Calculated properties

When the etch step F2(g) → F (on the site's neighbour Si) + F (on the site's own Si), with the surface's Si-Si parted (the first reaction of F2 near the Si-Si back bond of (*Si)(*SiH)SiF2; once the site has reacted with 1 HF) on Si(110) surface with each topmost Si atom bonded to one H atom (cell area 1.25 nm²) is calculated with RPBE//r2SCAN+rVV10 (remark: r2SCAN+rVV10 missed its lab check on barriers; another bond may react more easily; the saddle may be that of another motion), the energy barrier from the adsorbed reactants to the transition state is 0.01 eV, the relative TS energy (separated reactants = 0) is 0.06 eV, the reverse barrier is 6.41 eV and the ΔE‡_overall (maximum of E_j − E_i with state j after state i) is 0.06 eV.
When the reaction O-SiHCl2* + H2O → O-SiHCl(OH)* + HCl (co-reactant's ligand exchange; following O-H* + SiHCl3 → O-SiHCl2* + HCl; the grafted Si is bonded to one O of the surface) on amorphous SiO2 surface with an OH density of 4.1 nm⁻² (1.45 nm² supercell) is calculated with ωB97M-V//r2SCAN+rVV10 with a CCSD(T) cluster correction (remark: r2SCAN+rVV10 missed its lab check on barriers; one patch of a glass that a learned potential made), the kinetic barrier, largest minimum-to-TS energy rise is 0.76 eV, the saddle-point energy relative to the separated reactants is 0.24 eV and the barrier of the reverse reaction, largest rise from a local minimum to a saddle point is 0.83 eV.
We ran RPBE//r2SCAN+rVV10 on the reaction B(C2H5)3(g) → B(C2H5)2* + C2H5* (dissociative adsorption; B(C2H5)2 goes to the In adatom and C2H5 to the In rest atom) at an adatom and the nearest rest atom (bare In and bare In) on clean (2×2)-reconstructed InN(0001) with indium adatoms (1.30 nm² supercell) (remark: r2SCAN+rVV10 missed its lab check on barriers; its electronic state is in doubt; the path was followed in a higher electronic state; the surface has already gained unpaired spins) and found that its activation barrier from the adsorbed state is 1.38 eV and its overall barrier height, largest energy difference between any state and a later, higher one is 1.86 eV.
We ran ωB97M-V//r2SCAN+rVV10 on the etch step *PH + HF(g) → F (on 1 Ga) + *PH-H (HF splitting its H-F bond; once the site has reacted with 1 HF) on unpassivated GaP(110) surface (1.25 nm² supercell) (remark: not checked against measurements; a higher saddle may lie on the way) and found that its intrinsic activation energy (relative to the adsorbed reactant) is 1.39 eV, its transition-state energy vs. reactants at infinite separation is 0.40 eV and its reverse barrier is 0.36 eV.